Simulation summary

hydroxylated (101) face of α-cristobalite SiO2 with 4.9 OH nm⁻² present as single silanols, band of the Si-O stretch of OH bonded to Si (mixed with the bend of OH bonded to Si; motion of the slab's own bonds; 5 modes per cell) at the reacting site before the step Zn-O-H* + HfCl4 → Zn-O-HfCl3* + HCl (earlier: ZnMe2 binds at O-H and loses Me as CH4, then H2O replaces the grafted group's Me with OH, releasing CH4), 1.6 nm² cell by GGA-PBEsol (remark: such values missed their lab check in r2SCAN+rVV10) => harmonic vibrational frequency (intensity-weighted average) 915 cm-1
hydroxylated monoclinic HfO2(-111), with 2.3 terminal OH and 2.3 bridging OH per nm², band of the Hf-O stretch of O bonded to two Hf (one mode per cell) at the reacting site after the step O-H* + O-HfCl3* → (O)2HfCl2* + HCl (earlier: HfCl4 binds at O-H and loses Cl as HCl), 1.3 nm² cell by GGA-PBEsol (remark: such values missed their lab check in r2SCAN+rVV10; the product may have lower forms; less sure, as it couples to atoms that were held) => harm. freq. 435 cm-1
H-terminated Si(100)-(2×1) (one H per dimer atom), gain peak (mostly the O-C stretch of CH3 bonded to O) in the infrared difference spectrum (after less before, reacting groups only, field normal to the surface, 20 cm-1 line width) of the step Si-H* + Hf(MeCp)2Me(OMe) → Si-Hf(MeCp)2(OMe)* + CH4, 1.2 nm² cell by r2SCAN+rVV10 (remark: the product may have lower forms) => harm. freq. 1169 cm-1
zinc-blende GaAs (space group F-43m), C on As's site next to S on As's site, charge 0, Cs symmetry, local vibrational mode: the highest of 3, mainly a stretch of Ga-C by HSE06 at r2SCAN's lattice => harmonic vibrational frequency (64-site supercell, single k-point) 587 cm-1
diamond-cubic germanium, substitutional boron atom complexed with lithium at an interstitial site, at the measured lattice, charge 0, C3v symmetry, local vibrational mode: the 2nd highest of 4, 2-fold degenerate by RPBE (remark: may depend on the cell's size and k-points) => harm. freq. 500 cm-1
clean (110) surface of molybdenum, band of the rock of CH3 bonded to O (2 modes per cell) at the reacting site before the step OMe* + H* → MeOH (earlier: MeOH dissociates at a bond to H), 1.1 nm² cell by rev-vdW-DF2 (remark: such values missed their lab check in r2SCAN+rVV10) => harmonic vibrational frequency (intensity-weighted average) 1126 cm-1
amorphous InGaZnO4 with 6.9 OH/nm², band of the rock of CH3 bonded to C (mixed with the rock of CH2 bonded to C and O; the highest in wavenumber of 3 such; 3 modes per cell) at the reacting site after the step O-H* + Si(OEt)4 → O-Si(OEt)3* + EtOH, 1.2 nm² cell by r2SCAN+rVV10 (remark: such values missed their lab check in r2SCAN+rVV10; one small patch, and a learned potential made the glass; the product may have lower forms) => harmonic vibrational frequency (intensity-weighted average) 1183 cm-1
(0001) surface of β-Si3N4 bearing 6.0 NH2 and 6.0 NH per square nanometer, band of the bend of NH bonded to two Si (one mode per cell) at the reacting site after the step N-HfCl(NH2)2* + NH3 → N-Hf(NH2)3* + HCl (earlier: HfCl4 binds at N-H and loses Cl as HCl, then NH3 replaces the grafted group's Cl with NH2, releasing HCl (twice)), 1.5 nm² cell by GGA-PBEsol (remark: such values missed their lab check in r2SCAN+rVV10; the product may have lower forms) => harm. freq. 1208 cm-1